First-principles data

a-SiO₂ (4.1 OH/nm²), etch step (*O)SiF3 + FNO(g) → *ONO + SiF4(g) (FNO breaking the last Si-O back bond; once the site has reacted with 2 HF), Si center with bond distances of 1.56, 1.57 and 1.57 Å to F and 1.60 Å to O before reaction, 1.60 Å bond cleaved, 1.45 nm² simulation cell by r2SCAN+rVV10 (remark: one patch of a glass that a learned potential made; one site of one small amorphous model; the surface is metastable, as it has a lower form) → pre-reaction highest occupied energy level of the slab with respect to vacuum -8.19 eV, E_LUMO − E_vac of the slab before reaction -1.76 eV, highest occupied energy level of the slab relative to vacuum after the reaction step and removal of any gaseous product -7.75 eV, lowest unoccupied energy level of the slab relative to vacuum after the reaction step and removal of any gaseous product -4.23 eV
Cu (copper) (#225), atomic selenium adsorbed on the (111) surface, stepped (332) slab, no reconstruction, step type: B (close-packed, triangular microfacet), terrace width: 11.7 Å, coverage: 1 Se per 7.6 Å of step, site: step, bonded neighbors: 2 edge Cu by PBEsol → height relative to the unrelaxed step edge 1.48 Å, in-plane offset Δx from the unrelaxed step edge in the step-down direction 0.87 Å, minimum Se-Cu distance 2.24 Å
bare Mo(110), ordered monolayer of the phosphonic acid C18H39O3P (R-PO(OH)2 → RPO3H* + ½ H2, R = octadecyl), 4.77 molecules per nm², 1 per cell by rev-vdW-DF2 (remark: not checked against measurements) → average reaction energy per adsorbate (uncoated surface and gas as reference, negative = favourable) -4.34 eV, energy change per unit area on reaction of the gas with the uncoated surface (negative if energy is released) -20.7 eV/nm², φ (uncoated substrate) 4.82 eV
4H-SiC (P63mc), vacancy of C next to a vacancy of C, 4H polytype, charge -1, spin 1/2, on the quasi-cubic site of C and the quasi-cubic site of C, about C1 symmetry, nucleus: C with 4 Si at 1.86 to 1.89 Å, 4.79 Å from the atom with the most spin by HSE06 → principal ¹³C hyperfine coupling constant of smallest magnitude 19.3 MHz, intermediate-magnitude principal value of the ¹³C hyperfine tensor 19.4 MHz, largest-magnitude principal component of the carbon-13 HFC tensor 27.3 MHz, core-polarization contribution to the ¹³C isotropic hyperfine coupling constant -2.16 MHz
fcc Rh Σ11 (113)[11̄0] symmetric tilt GB with N at the boundary, at interstitial sites, 2.78 atoms nm⁻² of solute by PBEsol + Landauer transport (remark: the same calculation in r2SCAN missed its lab check on pure metals' clean boundaries; may not be converged) → impurity-induced excess boundary resistance (resistance × area) 0.076 fΩ m², area-normalized resistance 0.278 fΩ m², mean reflection coefficient for electrons 39.4 %, ballistic Landauer conductance per unit area 1.420 ×10¹⁵ S/m²
parallel bilayer of MgCl2 on H-MoTe2 in AbA BcA stacking, stacking order: bottom → top, anions: uppercase, in-plane lattices: strained to match by LDA (remark: not checked against measurements) → theoretical band gap 1.18 eV
hydroxylated α-Al2O3(0001), with 15.3 bridging OH per nm², reaction O-H* + BCl3 → O-BCl2* + HCl (first ligand exchange), 1.37 nm² cell by r2SCAN+rVV10 (remark: other bonds change too) → zero-point energy correction to the reaction energy from the separated reactants to the separated products -0.12 eV
CHCC adsorbed on Si-terminated CoSi2(111) precovered with 16.1 Si per nm², 1.12 nm² cell by rev-vdW-DF2 → d(C_ads–Si_surf), shortest 1.90 Å, d_max(C-C) within the adsorbate 1.32 Å, internal C-H bond length of the adsorbate 1.09 Å